Computed values

ZnSrF4 (P4/mmm) / PET-MAD-S 1.6 (machine-learned potential) / lowest zone-centre optic mode frequency (negative when imaginary): -118.7 1/cm
Au2Li (P-3m1), (0001) plane strained biaxially by +2.4% / SevenNet-l3i5 (machine-learned potential) / V/N: 17.3 Å3/atom
Ga3Al2P5 (I-4m2), on the lattice of Ga3Al2As5 / GGA-PBE / lowest zone-centre optic mode frequency (negative when imaginary): 76.87 1/cm
SbIn (C2/m) / GGA-PBEsol / ⟨dNN⟩ (Sb site, 12-fold coordination): 3.390 angstrom